Calculated properties

We ran r2SCAN ΔSCF on the As–Be complex (As(C)–Be(C)) in cubic carbon (C) [Fd-3m, No. 227] (charge +1, atom: Be with 6 C at 1.64 to 1.95 Å and 1 As at 1.97 Å, part of the defect) (remark: such values missed their lab check, which had only other elements; one k-point can split like atoms by about 0.3 eV; functionals differ on Be's initial-state shifts) and found that its Be 1s initial-state CLS vs. Be_C (q = -2) is 7.97 eV and its final-state relaxation contribution to the Be 1s BE shift (reference: Be on the C sublattice at charge -2) is -0.08 eV.